First-principles data

Crystal & System & Theory & Remark & Result \\
\hline
gaseous IrH(CO)4 & name: tetracarbonylhydridoiridium & binary-encounter-Bethe (BEB) theory on G0W0 levels//ωB97X-D3(BJ) & not checked against measurements & total electron-impact ionization cross section at 10 eV 0.246 Å²; total electron-impact ionization cross section at 12 eV 0.931 Å²; total electron-impact ionization cross section at 15 eV 2.32 Å²; total electron-impact ionization cross section at 20 eV 5.46 Å²; total electron-impact ionization cross section at 30 eV 11.2 Å²; total electron-impact ionization cross section at 50 eV 16.3 Å² \\
aluminium nitride & Ti–C defect pair (Ti_Al–C_N), charge 0 & r²SCAN & such values missed their lab check, which had only other elements & initial-state Al 2p binding-energy shift from the perfect crystal (mean over 3 atoms 2.4 Å from the defect's centre) -0.32 eV; initial-state Al 2p binding-energy shift from the perfect crystal (mean over 3 atoms 3.9 Å from the defect's centre) 0.11 eV; initial-state Al 2p binding-energy shift from the perfect crystal (one atom 4.0 Å from the defect's centre) 0.00 eV \\
oxygen vacancy near the a-HfO₂/a-SiO₂ interface (model 2) & 5.3 Å into the amorphous SiO2 from interface 1, total charge 0, reaction: Si-Si + a free H atom → Si• + H-Si, or a bridge of H & r²SCAN & one path at one site in one model; not checked against measurements & energy of the initial state relative to the neutral site alone and a free H atom -0.06 eV; energy of the transition state relative to the neutral site alone and a free H atom 0.02 eV; energy of the final state relative to the neutral site alone and a free H atom -1.82 eV \\
monoclinic hafnium dioxide & N–Sn defect pair (Nᵢ–Sn_Hf), charge 0, spin 1/2, about C1 symmetry, nucleus: O with 1 Sn at 2.02 Å and 2 Hf at 2.02 to 2.13 Å, 2.76 Å from the atom with the most spin & r²SCAN on HSE06 geometries & in a test radical the isotropic part was over 25% off the all-electron value & isotropic ¹⁷O hyperfine coupling a -10.6 MHz; axial ¹⁷O hyperfine coupling b (A∥ = a + 2b) -4.03 MHz \\